[RPBE//rev-vdW-DF2] c-[C(CH(CH2)2)CHCC(CH3)(O)CHCH]* → c-[C(CH(CH2)2)CCHC(CH3)(O)CCH]* + H* on Ru(10-15): activation barrier from the adsorbed reactant = 0.79 eV
[r²SCAN+rVV10//rev-vdW-DF2] the reaction CHCHCHCHCH* → CHCHCCHCH* + H* on Al-terminated θ-CuAl2(001) (remark: the same calculation in rev-vdW-DF2 missed its lab check): activation barrier from the adsorbed reactant = 1.04 eV
[rev-vdW-DF2] N-transfer step from adsorbed CH3C(CH2)(CH3)N to the Mo(321) surface, CH3C(CH2)(CH3)N* → CH3C(CH2)CH3* + N* (remark: this method missed its lab check): activation barrier from the adsorbed reactant = 0.90 eV
[optB88-vdW//rev-vdW-DF2] elementary step CHCC(C)CHCHC* + * → CHCCCHCHC* + C* on Ir(211) (remark: the same calculation in rev-vdW-DF2 missed its lab check; a much lower path may exist): activation barrier from the adsorbed reactant = 1.77 eV
[r²SCAN+rVV10//rev-vdW-DF2] the reaction CH3NHCH2* → CH3NHCH* + H* on W(110) (remark: the same calculation in rev-vdW-DF2 missed its lab check): activation barrier from the adsorbed reactant = 0.49 eV
[optB88-vdW//rev-vdW-DF2] surface reaction N(CH3)2_ads → CH3NCH2_ads + H_ads on NiSi(111), Ni/Si termination (remark: the same calculation in rev-vdW-DF2 missed its lab check): activation barrier from the adsorbed reactant = 0.95 eV
[rev-vdW-DF2] surface reaction MoO2Cl(ads) → MoOCl(ads) + O(ads) on the Mo/N-terminated (001) plane of β-Mo2N (remark: this method missed its lab check): activation barrier from the adsorbed reactant = 0.97 eV
[RPBE//rev-vdW-DF2] reaction Rh(cod)(Cp)* → Rh(cod)* + (Cp)* on Rh(211), cod: 1,5-cyclooctadiene (remark: the reactant is unbound in this method, so this means little): activation barrier from the adsorbed reactant = 0.09 eV